rVV10 run on C₆H₅FN₂ (P-1, #2) (remark: doubtful) finished: electron band mass = 5.04 m₀
r2SCAN+D3(BJ) run on TiWS₂Se₂ (P-6m2, #187), +1.2% isotropic strain within the (0001) plane finished: unit-cell parameter a = 3.355 Å, lattice constant c = 12.40 Å, crystallographic density D_x = 6.232 g/cm3, average nearest-neighbour interatomic distance = 2.492 Å, shortest Ti–neighbor distance in the first coordination shell = 2.443 Å, longest Ti bond length in the first coordination shell = 2.443 Å
SevenNet-0 (machine-learned potential) run on K₂LuYF₈ (P4/mmm, #123) finished: elastic constant C44 = 22.52 GPa, Voigt-Reuss-Hill Poisson ratio ν_VRH = 0.275, longitudinal wave speed c_L in a polycrystal = 4.971 km s⁻¹, transverse acoustic velocity v_T in polycrystalline form = 2.771 km s⁻¹, Θ_D (elastic) = 370.1 K
PBEsol+DMFT run on Zr2Co2Li (Immm), -3% uniaxial strain along [010] finished: largest long-lived d-shell local moment in the paramagnetic state = 0.134 Bohr magnetons, largest instantaneous d-shell magnetic moment = 1.431 Bohr magnetons, quasi-particle mass in units of the bare band mass = 1.201
HSEsol+SOC run on C₄H₄AlI₃N₂ (P-1, #2), constrained to the C₄H₄GaI₃N₂ lattice finished: computed band gap = 3.0 eV
r²SCAN run on Mo₄W₂Nb₃ (P-3m1, #164) (remark: doubtful) finished: N(E) within ~0.2 eV of E_F = 0.508 states/eV per atom
r2SCAN+D3(BJ) run on Bi₄Ge₃O₁₂ (I4/mmm, #139) finished: median optical excitation energy = 7.047 eV
r²SCAN run on CoCr₂ (Fd-3m, #227), constrained to the Cr₂Ru lattice finished: net magnetic moment μ = 0.4 Bohr magnetons per atom
r²SCAN run on ordered Ag₃Ta₀.₅Nb₀.₅S₄ (P-4m2, #115) finished: formation energy per atom = -0.6 eV/atom
EAM (force field) run on Fe3PdNi12 (P4/mmm) (remark: without LO-TO splitting) finished: highest Γ-point phonon frequency = 307 1/cm
AM05 run on Al₃InN₃Sb (Cm, #8) finished: N(E) within ~0.2 eV of E_F = 0.226 states/eV per atom
v2-sregTM run on Co₄MoHf₅ (P4/mmm, #123), +4.5% [100]/[001] shear strain finished: computed band gap = 0.0 eV
r2SCAN+SOC run on Au₄Si (I4/m, #87) finished: formation energy per atom = 0.2 eV/atom
PBEsol run on Mg2NiGaO6 (R3), on the lattice of Mg2PtGaO6 (remark: doubtful: the average over energy may be far from the value at the Fermi level itself, and can even change the other way) finished: N(E) within ~0.2 eV of E_F = 0.617 states/eV per atom, DOS spin polarization near E_F = -74.81 %
r²SCAN run on Cd₂NF (Fd-3m, #227), constrained to the Ca₂NF lattice finished: average nearest-neighbour interatomic distance = 2.427 Å, average Cd-site bond length (6 nearest neighbors) = 2.496 Å
r²SCAN run on Hf2Pt3Ru3 (Pmmm), on the lattice of Hf2Pt3Ni3 finished: average nearest-neighbour interatomic distance = 2.706 Å, average Ru-site bond length (12 nearest neighbors) = 2.727 Å
PBEsol+SOC run on FeBiO₃ (P4mm, #99) finished: net magnetic moment μ = 0.0 Bohr magnetons per atom [expt.: FeBiO3 (perovskite): saturation moment per atom = 0.01 μB (in a saturating field, 5 K, weak ferromagnetism of canted antiferromagnet, epitaxial film, SQUID magnetometry)]
MGGAC run on ordered Rb₀.₅K₀.₅PbP (P3m1, #156), constrained to the RbKPb₂As₂ lattice finished: computed minimum direct band gap = 1.026 eV
PBEsol run on Bi₂SnHf₆ (P-62m, #189), under uniaxial strain of +3% in the [0001] direction, other dimensions fixed finished: computed band gap = 0.0 eV
HSE06 run on Mg2SiO4 (P-3m1) finished: threshold energy for strong absorption (10 per micrometer) = 7.813 eV, power reflection coefficient at 589 nm = 5.187 %, n(589 nm) = 1.590, k at 589 nm = 0.000, n(193 nm) = 1.738, k at 193 nm = 0.000 [expt.: Mg2SiO4 (forsterite, Pnma): refractive index = 1.63 (at 589 nm, anisotropic crystal)]
BEEF-vdW run on MgGa (C2/m), +1.6% uniaxial strain along [001], other dimensions held finished: N(E) within ~0.2 eV of E_F = 0.401 states/eV per atom, avg. Fermi velocity v_F = 10.42 10⁵ m/s
optPBE-vdW run on In₆TeSe₂S₃ (P3m1, #156), under uniaxial strain of -2% in the [11-20] direction finished: energy relative to the unstrained structure = 2.064 meV atom⁻¹, uniaxial stress (tension positive) = -1.080 GPa
PBEsol run on InGa3Al2N6 (R3) finished: formation energy per atom = -0.8 eV/atom
r²SCAN run on MoV₂O₈ (C2/m, #12), pressure: 2 GPa finished: unit-cell parameter a = 19.12 Å, b lattice parameter = 3.699 Å, lattice constant c = 3.836 Å, crystallographic density D_x = 3.987 g/cm3, average nearest-neighbour interatomic distance = 1.757 Å, shortest Mo–neighbor distance in the first coordination shell = 1.849 Å